With MACE-MPA-0 (machine-learned potential), we obtain for Al5SbP3As (space group #1) a bulk modulus of 85 GPa.

With GGA-PBEsol, we obtain for MnCoP (0 1 0) (space group #62) (film 6.8 angstroms in thickness) a magnetic moment of 0.97 μB/atom.

With GGA-PBEsol, we obtain for L12 Fe3Ni a density of states within about 0.2 eV of the Fermi level of 1.334 states/eV per atom, a mean Fermi velocity of 2.583 10⁵ m/s and a largest spin moment on one atom of 2.316 μB.

With GGA-PBE, we obtain for D019 Mg3Sn (remark: doubtful: it includes the strain energy of another functional's geometry) a formation energy of -0.09 eV/atom.

With PW91, we obtain for NaMo3Se3 (0001) (space group #176) (film 11.2 angstroms in thickness) (remark: doubtful: it includes the strain energy of another functional's geometry) a surface energy of 0.99 J/m2.

With GGA-PBEsol, we obtain for HfTi3CN (space group Amm2) a lattice constant a of 3.118 Å, a lattice constant b of 6.984 Å and a lattice constant c of 7.279 Å.

Calculations on Li4ScNbN4 (space group #10) with PET-OMat-S (machine-learned potential) yield a volume of 9.7 Å³/atom.

Calculations on the (100) surface of SrCaTi2O6 (space group I-42m) (8.1 Å film) with GGA-PBE (remark: doubtful: it includes the strain energy of another functional's geometry) yield a surface energy of 0.94 J/m2.